Calculated properties

| Formula | Symmetry | Case | Functional | Remark | Result |
|---|---|---|---|---|---|
| ZrMnZn4 | F-43m | neutral Mn vacancy, 24-atom cell, from the pure elements | DFT-HSE06 | doubtful: it includes the strain energy of another functional's geometry | formation energy E_f 1.28 eV |
| cubic CuPtTaZn | F-43m | (110) face, slab thickness = 8.7 Å | AM05 | - | density of states within about 0.2 eV of the Fermi energy 0.630 states/eV per atom |
| orthorhombic CdMg2S2Se | Cmc2_1 | Sb dopant on a Mg site (Sb_Mg), 1 of 12 replaced | DFT-HSE06 | - | calculated maximum bandgap in the neighbourhood of the Fermi energy 1.185 eV; calculated energy separation between the highest filled and lowest empty states 1.185 eV; net spin magnetic moment per cell 1 μ_B; highest spin moment of any atom 0.346 μ_B |
| rhombohedral In3Mg2S8Ti | R-3m | neutral Mg-site vacancy (V_Mg), 28 atoms/cell | DFT-r2SCAN | - | net spin magnetic moment per cell 0.000 μ_B; highest spin moment of any atom 0.000 μ_B |
| trigonal RhRu | P-3m1 | - | r2SCAN+SOC | - | density of states within about 0.2 eV of the Fermi energy 0.996 states/eV per atom; average electron speed at the Fermi level 4.602 10⁵ m/s |
| orthorhombic MoSiTa | Pnma | - | DFT-r2SCAN | - | average volume per atom 15.4 A^3/atom |
| LaInPo2 | Amm2 | (010) surface, 8.9 Å film | DFT-r2SCAN | - | conduction band minimum below the vacuum level 3.59 eV |
| HfZrO4 | I41/amd | neutral Zr vacancy, 24-atom cell, from the pure elements | optPBE-vdW | doubtful: it includes the strain energy of another functional's geometry | formation energy E_f 15.94 eV |
| trigonal MoSe3TeTi | P3m1 | neutral Te-on-Ti antisite defect (Te_Ti), 24-atom simulation cell, with respect to the elemental phases | DFT-r2SCAN | doubtful: it includes the strain energy of another functional's geometry | formation energy E_f 4.91 eV |
| monoclinic As2Mo | C2/m | (010) face, slab thickness = 9.8 Å | rev-vdW-DF2 | - | density of states within about 0.2 eV of the Fermi energy 0.558 states/eV per atom |
| Sr2Ti2AsSbOF2 | I4mm | Cl substituting for O, 1 in 4 | MACE-MPA-0 (machine-learned potential) | - | energy of substitution 3.85 eV |
| VCrFe | P4/nmm | (100) surface, 7.1 Å film | DFT-PBEsol | doubtful | calculated bandgap 0.00 eV |
| HfS6Sn2 | - | Ga dopant on a Sn site (Ga_Sn) in a sheet, 1 of 8 replaced | DFT-r2SCAN | - | calculated maximum bandgap in the neighbourhood of the Fermi energy 1.387 eV; calculated energy separation between the highest filled and lowest empty states 0.000 eV |
| trigonal Ga3O2Sc9 | P-3m1 | - | r2SCAN+SOC | - | density of states within about 0.4 eV of the Fermi energy 0.838 states/eV per atom |
| tetragonal GeNiPd | P4/nmm | neutral He interstitial (He_i), 24 atoms/cell | DFT-r2SCAN | - | density of states within about 0.4 eV of the Fermi energy 0.228 states/eV per atom |
| monoclinic BrCoTe | Cm | neutral Br-site vacancy (V_Br), 36-atom simulation cell, with respect to the elemental phases | PET-OMat-S (machine-learned potential) | doubtful: it includes the strain energy of another functional's geometry | formation energy E_f 1.95 eV |